DFT results

r2SCAN meta-GGA run on enargite-type Cu3SbS4, point defect Li_Cu (site 1 of 2), sublattice concentration 1/12 (remark: doubtful: the average over energy may be far from the value at the Fermi level itself, and can even change the other way) finished: near-Fermi-level density of states (DOS, window half-width ≈ 0.4 eV) = 0.171 states/eV per atom
HSE06 hybrid DFT run on SrCu in P6_3/mmc, point defect Pt_Cu (site 2 of 2), sublattice concentration 1/16 finished: near-Fermi-level density of states (DOS, window half-width ≈ 0.4 eV) = 0.469 states/eV per atom